First-principles data

[HSE06+D3] BrH₂La in R3̄m, rhombohedral, at 4.5 GPa: dilatation ΔV/V = -10.57 %
[DFT (r2SCAN)] zircon-type LuO₄P in I4₁/amd, tetragonal, at 4 GPa: dilatation ΔV/V = -2.337 %
[DFT (r2SCAN)] BaCu2O2 in I41/amd, at 3 GPa: dilatation ΔV/V = -3.705 %
[DFT (r2SCAN)] As₃Ga₅N₂ in R3m, rhombohedral, at 3 GPa: dilatation ΔV/V = -3.021 %
[DFT (r2SCAN)] Al₂InP₂Sb in I4̄m2, tetragonal, at 2 GPa: dilatation ΔV/V = -2.669 %
[DFT (r2SCAN)] Br₆CsMgSb in P312, trigonal, at 3 GPa: dilatation ΔV/V = -16.81 %
[DFT (r2SCAN)] HfRu2B2 in I4/mmm, at 4 GPa: dilatation ΔV/V = -1.499 %
[DFT (r2SCAN)] LiNbO3-type MgO₃Si, at 4.5 GPa: dilatation ΔV/V = -1.757 %
[r2SCAN+D3(BJ)] 1T-HfS₂ in P3̄m1, trigonal, at 3 GPa: dilatation ΔV/V = -6.715 %
[DFT (r2SCAN)] Ba₂Lu₂O₅ in P4/mmm, tetragonal, at 12 GPa: dilatation ΔV/V = -9.371 %
[DFT (r2SCAN)] F₆NbZn in P312, trigonal, at 10 GPa: dilatation ΔV/V = -12.12 %
[DFT (r2SCAN)] Nb2Pt in I4/mcm, at 12 GPa: dilatation ΔV/V = -4.768 %
[DFT (r2SCAN)] ordered Sc₀.₂₅In₀.₂₅Al₀.₅N in R3̄m, rhombohedral, at 5 GPa: dilatation ΔV/V = -2.035 %
[DFT-PBEsol] ordered Ge₀.₇₅Si₀.₂₅ in P4̄m2, tetragonal, at 4 GPa: dilatation ΔV/V = -4.620 %
[DFT (r2SCAN)] Al₂Fe₇ in P3̄m1, trigonal, at 9 GPa: dilatation ΔV/V = -4.885 %
[hybrid DFT (HSE06)] ordered Cd₀.₂₅Zn₀.₇₅S₀.₇₅Te₀.₂₅ in P3m1, trigonal, at 1 GPa: dilatation ΔV/V = -1.573 %
[hybrid DFT (HSE06)] Sr3Zn3BiAs2H3 in R3, at 7.5 GPa: dilatation ΔV/V = -12.00 %
[DFT (r2SCAN)] Cu₂HgPbS₄ in I4̄2m, tetragonal, at 4 GPa: dilatation ΔV/V = -5.272 %
[DFT-PBEsol] CuAu-ordered Ga₀.₅Al₀.₅N, at 16 GPa: dilatation ΔV/V = -6.838 %
[DFT (r2SCAN)] Cu2GaAlO4 in P-3m1, at 8 GPa: dilatation ΔV/V = -4.166 %
[r2SCAN+D3(BJ)] HfSeTe in P3m1, at 6 GPa: dilatation ΔV/V = -12.86 %
[DFT (r2SCAN)] Al₅GaP₆ in P4̄m2, tetragonal, at 2 GPa: dilatation ΔV/V = -2.088 %
[DFT (r2SCAN)] As₂B₃Sb in I4̄m2, tetragonal, at 5 GPa: dilatation ΔV/V = -3.597 %
[DFT (r2SCAN)] InAl2N3 in P-3m1, at 3 GPa: dilatation ΔV/V = -1.210 %
[DFT (r2SCAN)] ordered Mg₀.₅Cd₀.₅S₀.₅Se₀.₅ in P3m1, trigonal, at 2 GPa: dilatation ΔV/V = -3.350 %
[DFT (r2SCAN)] As₂CsCu₃K₂ in R3̄m, rhombohedral, at 8 GPa: dilatation ΔV/V = -17.17 %
[DFT (r2SCAN)] B₂GaN₂P in I4̄m2, tetragonal, at 9 GPa: dilatation ΔV/V = -3.790 %
[DFT (r2SCAN)] NiRuSc₂ in P4/mmm, tetragonal, at 5 GPa: dilatation ΔV/V = -3.465 %
[DFT (r2SCAN)] Al3PSb2 in I-4m2, at 3 GPa: dilatation ΔV/V = -4.143 %
[DFT (r2SCAN)] AuPd₂Zn₃ in P4/mmm, tetragonal, at 5 GPa: dilatation ΔV/V = -3.044 %
[DFT (r2SCAN)] Ba2NF in R-3m, at 8 GPa: dilatation ΔV/V = -10.96 %
[DFT (r2SCAN)] In₇N₃Sb₄ in R3, rhombohedral, at 4 GPa: dilatation ΔV/V = -5.088 %